Simulation summary

Mg2Ni3As [R-3m] was studied in DFT (LDA), where its density of states within about 0.4 eV of the Fermi energy equals 0.505 states/eV per atom.

The (100) surface of Ba2Cu2Cd2S5 [C2/m] (film 19.9 angstroms in thickness) was studied in DFT-r2SCAN, where its surface formation energy equals 0.53 J/m².

Within r2SCAN+rVV10, NaTlO2 [I41/amd] is found to have a volume per atom of 13.2 Å3/atom.

An arsenic dopant on a nitrogen site in chalcopyrite-type CuPN2 (site fraction 1/20) was studied in DFT-HSE06, where its computed largest gap near EF equals 2.425 eV and its computed highest occupied to lowest unoccupied eigenvalue gap equals 2.425 eV.

Within DFT-PBEsol, the (010) surface of NbCrTe5 [P21/m] (film 9.6 angstroms in thickness) is found to have a density of states within about 0.2 eV of the Fermi energy of 0.508 states/eV per atom, a spin polarisation near the Fermi level of 37.77 % and a largest local spin magnetic moment μ_spin of 3.026 Bohr magnetons.

Within r2SCAN+SOC, the (110) surface of TiPtAu [I4mm] (film 9.4 angstroms in thickness) (remark: doubtful: it includes the strain energy of another functional's geometry) is found to have a surface formation energy of 1.54 J/m².

V3Cr2 [I4/mmm] was studied in BEEF-vdW, where its density of states within about 0.2 eV of the Fermi energy equals 1.241 states/eV per atom.

Au substituting for Pt in ScPtGe [Pnma] (1 in 8) was studied in BEEF-vdW, where its density of states within about 0.4 eV of the Fermi energy equals 0.433 states/eV per atom.

The (010) surface of Pd3CuGa2 [Ibam] (film 6.6 angstroms in thickness) was studied in HSE12s, where its computed band gap equals 0.00 eV.

Co5Ga4Ge [P4/mmm] was studied in DFT-r2SCAN (remark: doubtful), where its polycrystalline shear modulus in the Voigt-Reuss-Hill approximation equals 69.53 GPa, its isotropic Young's modulus in the Voigt–Reuss–Hill (VRH) scheme equals 185.1 GPa, its elastic constant C11 equals 245.9 GPa, its elastic constant C12 equals 151.2 GPa, its elastic constant C13 equals 149.2 GPa and its elastic constant C33 equals 252.9 GPa.

Within DFT-PBEsol, LuSc3C2F4 [Cm] (remark: doubtful) is found to have a hole effective mass (harmonic mean over directions) of 1.012 m_e.

A neutral missing iridium atom in ZrIrCo4 [F-43m] (supercell size: 24 atoms) was studied in PBEsol+DMFT, where its maximum PM-phase persistent d-shell moment equals 0.691 Bohr magnetons and its highest instantaneous on-site magnetic moment of the d electrons equals 1.566 Bohr magnetons.